First-principles data

With r2SCAN, we obtain for the point defect Lu_Pb in rocksalt PbSe (Fm-3m) (6.25% Lu) a cell length a of 6.158 Å, an average distance from the impurity site to the 6 nearest atoms of 2.881 Å and an atomic volume change ΔΩ/Ω0 of -0.959 %.